Simulation summary

r2SCAN with spin–orbit coupling run on VIrCuGa (F-43m, cubic) finished: magnitude of the valence-band spin splitting = 9 meV, valence-band spin-splitting constant = 0.17 eV Å, CB spin splitting = 0.00 meV
HSE run on Hg₃SiS₂F₆ (P-3m1, trigonal) finished: computed E_g^dir = 4.80 eV, computed E_g^SOC = 4.42 eV, computed minimum direct band gap with spin-orbit coupling = 4.80 eV